Relaxed structures from a DFT study of interstitial B at the 90° Shockley partial in Ge (Fd-3m)

They can include metastable forms and reference structures, such as a clean host or a free molecule. Learned potentials proposed many of the starting structures, and made any amorphous part.

The defect in the dipole's cell (BGe576, net moment 1 μB), relaxed in r2SCAN:
577
Lattice="19.6782 -19.7375 0.0104 21.9969 19.7375 -0.0297 0 0 16.0607" pbc="T T T"
Ge 20.503 -16.853 0.011
Ge 22.784 -16.014 0.012
Ge 15.726 -13.575 0.01
Ge 22.695 -13.555 0.009
Ge 18.046 -12.742 0.012
Ge 24.974 -12.687 0.008
Ge 11.004 -10.302 0.017
Ge 18.019 -10.273 0.01
Ge 24.951 -10.243 0.006
Ge 20.342 -9.451 0.009
Ge 20.375 -6.988 0.011
Ge 27.279 -6.98 0.002
Ge 15.731 -6.162 0.004
Ge 22.7 -6.16 0.008
Ge 29.588 -6.178 0.024
Ge 8.612 -6.144 0.008
Ge 15.834 -3.691 0.005
Ge 22.809 -3.7 0.01
Ge 3.83 -2.875 0.016
Ge 18.208 -2.882 0.005
Ge 25.139 -2.869 0.005
Ge 18.52 -0.429 0.012
Ge 25.432 -0.416 -0.009
Ge 1.135 0.418 0.022
Ge 20.854 0.417 -0.003
Ge 28.159 2.831 -0.001
Ge 35.508 2.794 0
Ge 7.67 2.92 -0.005
Ge 21.147 2.869 0.007
Ge 14.354 3.018 0.018
Ge 23.492 3.704 0.01
Ge 37.811 3.694 -0.009
Ge 16.657 3.761 0.005
Ge 30.633 6.09 0.023
Ge 16.72 6.196 0.005
Ge 23.606 6.165 0.004
Ge 32.988 6.927 -0.008
Ge 19.024 7.005 -0.001
Ge 25.948 6.977 0.008
Ge 25.981 9.446 -0.001
Ge 12.158 9.462 -0.016
Ge 19.048 9.452 -0.003
Ge 14.46 10.252 0.015
Ge 21.351 10.282 -0.008
Ge 28.315 10.258 0.006
Ge 14.437 12.684 0.042
Ge 21.317 12.739 -0.015
Ge 28.29 12.737 -0.008
Ge 23.621 13.566 -0.015
Ge 23.525 16.026 -0.02
Ge 18.898 16.836 -0.025
Ge 29.643 -3.728 0.052
Ge 3.498 -0.411 0.077
Ge 7.947 0.451 0.071
Ge 30.58 3.589 0.06
Ge 31.949 -2.946 0.162
Ge 13.919 0.641 0.277
Ge 32.552 -0.656 0.948
Ge 11.6 0.65 1.307
Ge 34.877 -0.651 1.793
Ge 11.039 3.003 1.843
Ge 12.198 -6.083 1.944
Ge 12.233 -3.578 1.876
Ge 8.714 7.071 1.938
Ge 17.044 -16.856 2.013
Ge 19.337 -16.015 2.019
Ge 19.233 -13.557 2.016
Ge 26.123 -13.523 1.999
Ge 14.5 -12.8 2.017
Ge 21.535 -12.73 2.014
Ge 14.499 -10.301 2.01
Ge 21.502 -10.273 2.013
Ge 28.377 -10.245 1.984
Ge 16.839 -9.465 2.02
Ge 30.691 -9.494 2.002
Ge 9.836 -9.436 2.025
Ge 23.805 -9.436 2.015
Ge 30.689 -7.076 2.012
Ge 16.875 -6.985 2.023
Ge 23.834 -6.985 2.015
Ge 9.843 -6.926 2.012
Ge 19.22 -6.171 2.02
Ge 26.144 -6.165 2.008
Ge 5.035 -3.686 2.03
Ge 19.327 -3.704 2.026
Ge 26.232 -3.713 2.015
Ge 35.251 -3.049 2.017
Ge 21.676 -2.874 2.016
Ge 7.357 -2.825 2.042
Ge 14.678 -2.818 1.99
Ge 21.932 -0.416 2.019
Ge 28.764 -0.445 2.004
Ge 17.488 0.419 2.041
Ge 24.284 0.42 1.99
Ge 39.367 0.417 1.956
Ge 4.262 2.889 2.013
Ge 17.715 2.875 2.016
Ge 24.636 2.869 2.016
Ge 34.163 3.518 1.997
Ge 20.035 3.704 2.016
Ge 27.026 3.67 2.025
Ge 6.506 3.772 1.98
Ge 13.268 3.898 1.999
Ge 34.154 6.044 1.994
Ge 27.115 6.145 2.016
Ge 20.143 6.161 2.008
Ge 13.297 6.303 2.01
Ge 29.48 6.932 2.044
Ge 15.609 7.028 2.011
Ge 22.462 6.996 2.008
Ge 29.503 9.434 2.017
Ge 15.615 9.455 2.016
Ge 22.499 9.458 2.003
Ge 17.906 10.276 2.004
Ge 24.82 10.283 2.003
Ge 17.871 12.719 1.996
Ge 24.796 12.75 1.998
Ge 20.156 13.555 1.994
Ge 27.116 13.582 1.999
Ge 20.058 16.005 1.981
Ge 22.335 16.849 1.984
Ge 22.017 19.311 1.983
Ge 32.981 -6.297 2.093
Ge 32.978 -3.877 2.148
Ge 28.541 -2.907 2.054
Ge 15.173 -0.386 2.086
Ge 4.669 0.437 2.086
Ge 31.691 2.766 2.124
Ge 7.083 -0.354 2.196
Ge 31.038 0.374 2.488
Ge 11.738 -0.356 3.611
Ge 35.858 0.364 3.832
Ge 11.131 -2.764 3.911
Ge 38.235 -0.437 3.933
Ge 9.883 3.856 3.863
Ge 9.87 6.279 3.922
Ge 20.51 -16.85 4.027
Ge 22.789 -16.009 4.03
Ge 15.73 -13.58 4.018
Ge 22.688 -13.558 4.023
Ge 18.05 -12.748 4.022
Ge 24.975 -12.727 4.017
Ge 11.005 -10.302 4.027
Ge 18.022 -10.282 4.022
Ge 24.938 -10.283 4.017
Ge 20.344 -9.459 4.021
Ge 27.23 -9.464 4
Ge 13.334 -9.429 4.009
Ge 20.377 -6.997 4.022
Ge 27.234 -7.037 4.013
Ge 13.351 -6.924 3.986
Ge 29.544 -6.307 4.013
Ge 22.697 -6.165 4.021
Ge 8.682 -6.053 4.03
Ge 15.713 -6.132 4.029
Ge 29.57 -3.902 4.028
Ge 36.362 -3.795 4.042
Ge 22.799 -3.708 4.021
Ge 15.788 -3.65 4.038
Ge 8.67 -3.531 4.023
Ge 3.803 -2.885 4.027
Ge 18.182 -2.866 4.035
Ge 25.119 -2.881 4.019
Ge 3.471 -0.421 4.031
Ge 25.338 -0.423 4.012
Ge 1.142 0.424 4.002
Ge 27.656 0.381 3.994
Ge 35.499 2.825 3.972
Ge 14.289 2.908 3.984
Ge 21.151 2.873 4.025
Ge 7.617 3.018 4.015
Ge 16.604 3.703 4.019
Ge 23.497 3.709 4.02
Ge 37.816 3.69 3.983
Ge 16.7 6.154 4.015
Ge 23.612 6.175 4.016
Ge 32.995 6.926 4.01
Ge 19.007 6.98 4.014
Ge 25.955 6.995 4.015
Ge 12.159 7.069 4.015
Ge 19.039 9.431 4.008
Ge 12.155 9.487 4.02
Ge 25.996 9.472 4.01
Ge 14.473 10.228 4.033
Ge 21.341 10.27 4.011
Ge 28.335 10.305 4.013
Ge 21.31 12.727 4.003
Ge 28.336 12.799 4.004
Ge 16.734 13.505 4.022
Ge 23.61 13.556 4.003
Ge 23.508 16.013 3.993
Ge 18.92 16.842 3.994
Ge 18.481 -0.411 4.098
Ge 14.033 0.445 4.067
Ge 20.843 0.42 4.054
Ge 28.153 2.817 4.056
Ge 30.637 6.093 4.083
Ge 14.464 12.647 4.059
Ge 31.802 -3.009 4.155
Ge 30.597 3.591 4.155
Ge 8.046 0.63 4.301
Ge 31.204 -0.666 4.727
Ge 10.355 0.641 5.344
Ge 28.909 -0.645 5.805
Ge 34.952 -0.457 5.906
Ge 39.373 0.414 5.949
Ge 10.917 2.983 5.872
Ge 17.022 -16.862 6.029
Ge 19.322 -16.026 6.034
Ge 19.224 -13.566 6.034
Ge 26.119 -13.51 6.04
Ge 14.555 -12.739 6.026
Ge 21.528 -12.741 6.033
Ge 14.528 -10.261 6.014
Ge 21.492 -10.284 6.032
Ge 28.384 -10.258 6.002
Ge 23.795 -9.457 6.025
Ge 30.685 -9.466 6.035
Ge 9.836 -9.441 6.036
Ge 16.861 -9.446 6.027
Ge 16.892 -6.977 6.025
Ge 23.815 -7.01 6.029
Ge 30.684 -7.046 6.04
Ge 9.843 -6.936 6.034
Ge 19.234 -6.167 6.029
Ge 26.12 -6.205 6.021
Ge 12.193 -6.09 6.011
Ge 26.178 -3.769 6.029
Ge 5.015 -3.707 6.028
Ge 19.341 -3.706 6.03
Ge 12.221 -3.588 5.987
Ge 28.48 -3.027 6.01
Ge 21.687 -2.873 6.031
Ge 35.182 -2.932 6.006
Ge 7.317 -2.821 6.02
Ge 21.968 -0.42 6.045
Ge 24.296 0.428 6.031
Ge 4.265 2.9 6.028
Ge 17.698 2.871 6.035
Ge 24.623 2.88 6.033
Ge 13.227 3.742 6.001
Ge 20.029 3.698 6.03
Ge 26.995 3.693 6.034
Ge 34.321 3.669 6.017
Ge 6.515 3.793 6.043
Ge 34.233 6.145 6.01
Ge 13.264 6.188 6.008
Ge 20.138 6.16 6.026
Ge 27.103 6.163 6.029
Ge 8.729 7.047 5.957
Ge 15.577 6.971 6.023
Ge 22.461 6.988 6.025
Ge 29.455 6.98 6.049
Ge 15.605 9.404 6.03
Ge 22.496 9.45 6.02
Ge 29.493 9.464 6.028
Ge 17.901 10.237 6.019
Ge 24.817 10.273 6.02
Ge 17.883 12.678 6.013
Ge 24.788 12.739 6.011
Ge 20.158 13.552 6.01
Ge 27.107 13.565 6.012
Ge 20.076 16.01 6.003
Ge 22.352 16.853 6.005
Ge 22.052 19.32 5.986
Ge 32.989 -6.288 6.061
Ge 32.968 -3.87 6.096
Ge 14.634 -2.815 6.072
Ge 6.798 -0.383 6.129
Ge 4.492 0.432 6.067
Ge 17.313 0.427 6.11
Ge 31.997 2.806 6.121
Ge 14.888 -0.347 6.21
Ge 32.68 0.395 6.291
Ge 10.224 -0.389 7.622
Ge 10.851 -2.802 7.918
Ge 27.906 0.35 7.884
Ge 36.036 0.37 7.921
Ge 9.885 3.843 7.914
Ge 20.501 -16.854 8.046
Ge 22.782 -16.016 8.045
Ge 15.735 -13.566 8.04
Ge 22.693 -13.558 8.041
Ge 18.053 -12.737 8.044
Ge 24.971 -12.692 8.039
Ge 11.008 -10.294 8.044
Ge 18.022 -10.269 8.041
Ge 24.946 -10.249 8.036
Ge 13.346 -9.453 8.024
Ge 20.344 -9.449 8.04
Ge 27.248 -9.433 8.01
Ge 13.379 -6.965 8.002
Ge 20.376 -6.987 8.043
Ge 27.271 -6.993 8.027
Ge 15.734 -6.159 8.036
Ge 22.7 -6.162 8.039
Ge 29.58 -6.202 8.045
Ge 8.612 -6.143 8.04
Ge 29.621 -3.76 8.041
Ge 36.343 -3.797 7.988
Ge 8.528 -3.666 8.029
Ge 15.836 -3.689 8.038
Ge 22.805 -3.701 8.043
Ge 18.21 -2.879 8.041
Ge 25.135 -2.874 8.034
Ge 25.491 -0.427 7.975
Ge 38.343 -0.436 7.98
Ge 20.861 0.417 8.041
Ge 28.2 2.818 7.995
Ge 35.53 2.813 8.02
Ge 7.668 2.919 8.027
Ge 21.148 2.87 8.041
Ge 30.612 3.608 8.045
Ge 23.494 3.704 8.043
Ge 37.829 3.705 8.021
Ge 16.655 3.762 8.04
Ge 30.646 6.104 8.028
Ge 16.718 6.197 8.04
Ge 23.606 6.165 8.036
Ge 9.861 6.265 7.968
Ge 32.999 6.939 8.014
Ge 12.16 7.039 8.011
Ge 19.023 7.004 8.034
Ge 25.947 6.978 8.04
Ge 25.98 9.447 8.032
Ge 12.157 9.46 8.018
Ge 19.048 9.451 8.034
Ge 14.47 10.221 8.032
Ge 21.349 10.284 8.027
Ge 28.314 10.262 8.043
Ge 14.457 12.641 8.042
Ge 21.317 12.74 8.022
Ge 28.289 12.741 8.027
Ge 16.729 13.502 8.003
Ge 23.62 13.568 8.021
Ge 23.526 16.028 8.019
Ge 18.91 16.834 8
Ge 31.939 -3.025 8.127
Ge 3.831 -2.874 8.053
Ge 3.493 -0.411 8.117
Ge 18.524 -0.427 8.052
Ge 1.127 0.417 8.069
Ge 7.945 0.45 8.102
Ge 14.352 3.018 8.05
Ge 13.917 0.641 8.31
Ge 32.521 -0.666 8.48
Ge 11.598 0.65 9.339
Ge 34.747 -0.635 9.728
Ge 12.233 -3.578 9.907
Ge 11.038 3.003 9.874
Ge 19.231 -13.558 10.05
Ge 26.122 -13.523 10.032
Ge 14.504 -12.795 10.046
Ge 21.535 -12.73 10.047
Ge 14.502 -10.298 10.041
Ge 21.504 -10.272 10.045
Ge 28.375 -10.246 10.015
Ge 30.685 -9.49 10.037
Ge 23.808 -9.434 10.045
Ge 30.683 -7.069 10.044
Ge 23.84 -6.982 10.045
Ge 9.844 -6.928 10.043
Ge 26.151 -6.161 10.036
Ge 12.198 -6.084 9.975
Ge 26.245 -3.707 10.041
Ge 35.239 -3.018 10.007
Ge 14.678 -2.818 10.021
Ge 28.802 -0.453 10.007
Ge 21.979 -0.418 10.045
Ge 24.358 0.409 10.006
Ge 39.344 0.413 10.026
Ge 4.261 2.889 10.046
Ge 24.656 2.863 10.037
Ge 34.178 3.534 10.012
Ge 27.05 3.648 10.031
Ge 20.035 3.704 10.048
Ge 6.505 3.772 10.012
Ge 13.267 3.899 10.031
Ge 27.126 6.129 10.034
Ge 34.159 6.054 10.016
Ge 20.143 6.161 10.041
Ge 13.296 6.304 10.043
Ge 15.606 7.032 10.047
Ge 22.462 6.996 10.041
Ge 8.713 7.07 9.971
Ge 29.508 9.421 10.046
Ge 22.499 9.457 10.036
Ge 17.903 10.28 10.038
Ge 24.82 10.282 10.036
Ge 17.865 12.724 10.032
Ge 24.796 12.749 10.032
Ge 20.151 13.558 10.028
Ge 27.116 13.582 10.034
Ge 20.05 16.009 10.019
Ge 22.329 16.85 10.022
Ge 22.002 19.311 10.036
Ge 17.038 -16.858 10.052
Ge 19.333 -16.016 10.055
Ge 16.841 -9.463 10.051
Ge 9.838 -9.439 10.055
Ge 16.878 -6.983 10.056
Ge 32.997 -6.357 10.077
Ge 19.224 -6.169 10.053
Ge 33.021 -3.961 10.084
Ge 5.035 -3.687 10.065
Ge 19.334 -3.702 10.06
Ge 21.686 -2.872 10.052
Ge 28.564 -2.909 10.053
Ge 7.356 -2.825 10.075
Ge 15.173 -0.386 10.119
Ge 4.669 0.438 10.121
Ge 17.486 0.421 10.076
Ge 31.107 0.387 10.065
Ge 31.715 2.789 10.098
Ge 17.714 2.878 10.05
Ge 29.492 6.913 10.067
Ge 15.611 9.459 10.054
Ge 7.083 -0.354 10.229
Ge 11.738 -0.357 11.641
Ge 11.13 -2.766 11.942
Ge 35.68 0.332 11.869
Ge 9.884 3.857 11.895
Ge 24.979 -12.718 12.049
Ge 24.946 -10.27 12.049
Ge 13.333 -9.434 12.039
Ge 27.24 -9.446 12.032
Ge 27.252 -7.012 12.044
Ge 13.35 -6.927 12.017
Ge 25.409 -0.419 12.046
Ge 38.133 -0.436 11.977
Ge 1.142 0.426 12.041
Ge 27.751 0.381 12.041
Ge 35.461 2.811 12.005
Ge 14.289 2.908 12.014
Ge 7.619 3.019 12.046
Ge 23.508 3.701 12.042
Ge 37.791 3.673 12.018
Ge 23.618 6.168 12.042
Ge 9.87 6.281 11.954
Ge 32.994 6.916 12.038
Ge 19.006 6.982 12.045
Ge 25.964 6.981 12.038
Ge 12.158 7.074 12.047
Ge 19.036 9.434 12.04
Ge 26.001 9.461 12.037
Ge 21.338 10.271 12.042
Ge 28.34 10.293 12.043
Ge 21.305 12.728 12.036
Ge 28.339 12.791 12.035
Ge 16.716 13.528 12.047
Ge 23.607 13.555 12.035
Ge 23.503 16.013 12.027
Ge 18.897 16.855 12.023
Ge 20.51 -16.848 12.061
Ge 22.789 -16.005 12.062
Ge 15.718 -13.593 12.051
Ge 22.691 -13.553 12.055
Ge 18.041 -12.754 12.054
Ge 11.004 -10.309 12.057
Ge 18.021 -10.286 12.053
Ge 20.344 -9.459 12.052
Ge 20.383 -6.996 12.054
Ge 29.56 -6.252 12.05
Ge 22.706 -6.16 12.053
Ge 8.683 -6.057 12.061
Ge 15.713 -6.133 12.06
Ge 29.611 -3.824 12.052
Ge 36.33 -3.765 12.059
Ge 15.788 -3.651 12.068
Ge 22.819 -3.702 12.055
Ge 8.671 -3.535 12.054
Ge 31.919 -3.113 12.08
Ge 3.799 -2.885 12.06
Ge 18.184 -2.866 12.065
Ge 25.148 -2.872 12.053
Ge 31.89 -0.695 12.063
Ge 3.47 -0.421 12.066
Ge 18.494 -0.412 12.123
Ge 14.031 0.445 12.097
Ge 20.864 0.416 12.074
Ge 28.162 2.82 12.079
Ge 21.16 2.87 12.051
Ge 16.602 3.708 12.052
Ge 30.648 6.054 12.105
Ge 16.697 6.161 12.051
Ge 12.152 9.493 12.053
Ge 14.467 10.245 12.071
Ge 14.449 12.666 12.097
Ge 30.607 3.537 12.173
Ge 8.05 0.631 12.331
Ge 10.358 0.642 13.375
B 30.896 -0.312 13.753
Ge 10.919 2.984 13.902
Ge 14.52 -10.273 14.045
Ge 28.385 -10.252 14.033
Ge 12.191 -6.094 14.041
Ge 12.221 -3.59 14.017
Ge 7.318 -2.822 14.049
Ge 28.902 -0.522 14.007
Ge 34.7 -0.474 13.967
Ge 39.339 0.407 13.967
Ge 13.229 3.743 14.031
Ge 34.212 6.125 14.045
Ge 13.265 6.189 14.038
Ge 8.73 7.052 13.988
Ge 22.498 9.447 14.046
Ge 17.895 10.246 14.047
Ge 24.82 10.267 14.045
Ge 17.869 12.689 14.038
Ge 24.79 12.734 14.038
Ge 20.148 13.556 14.039
Ge 27.108 13.562 14.04
Ge 20.056 16.014 14.031
Ge 22.337 16.853 14.034
Ge 22.031 19.319 14.011
Ge 17.009 -16.867 14.059
Ge 19.314 -16.027 14.065
Ge 19.222 -13.566 14.065
Ge 26.122 -13.506 14.07
Ge 14.54 -12.755 14.058
Ge 21.528 -12.736 14.064
Ge 21.499 -10.276 14.063
Ge 16.855 -9.453 14.057
Ge 30.682 -9.454 14.066
Ge 9.836 -9.449 14.067
Ge 23.805 -9.441 14.056
Ge 16.89 -6.982 14.055
Ge 23.835 -6.989 14.061
Ge 30.677 -7.031 14.076
Ge 9.843 -6.942 14.065
Ge 32.972 -6.259 14.112
Ge 19.233 -6.17 14.058
Ge 26.147 -6.17 14.055
Ge 5.016 -3.709 14.055
Ge 19.344 -3.708 14.058
Ge 26.239 -3.724 14.063
Ge 28.56 -2.954 14.063
Ge 21.693 -2.873 14.059
Ge 35.17 -2.916 14.051
Ge 14.632 -2.817 14.101
Ge 21.983 -0.421 14.067
Ge 4.501 0.435 14.094
Ge 17.316 0.426 14.132
Ge 24.316 0.424 14.055
Ge 4.269 2.902 14.057
Ge 17.701 2.87 14.062
Ge 24.627 2.877 14.062
Ge 34.294 3.643 14.055
Ge 20.033 3.697 14.055
Ge 26.997 3.688 14.065
Ge 6.518 3.797 14.074
Ge 20.141 6.158 14.052
Ge 27.106 6.157 14.058
Ge 15.573 6.985 14.059
Ge 22.465 6.984 14.05
Ge 29.464 6.951 14.078
Ge 15.596 9.424 14.071
Ge 29.497 9.443 14.056
Ge 32.961 -3.834 14.159
Ge 6.803 -0.383 14.157
Ge 14.889 -0.348 14.237
Ge 31.955 2.787 14.204
Ge 32.463 0.382 14.808
Ge 10.226 -0.389 15.652
Ge 10.851 -2.802 15.947
Ge 35.973 0.346 15.912
Ge 9.886 3.844 15.943
Ge 27.253 -9.422 16.041
Ge 13.376 -6.969 16.032
Ge 36.33 -3.799 16.031
Ge 38.302 -0.438 15.995
Ge 27.798 0.381 16.002
Ge 9.863 6.267 15.997
Ge 12.162 7.04 16.039
Ge 16.723 13.505 16.035
Ge 13.341 -9.459 16.055
Ge 8.529 -3.667 16.058
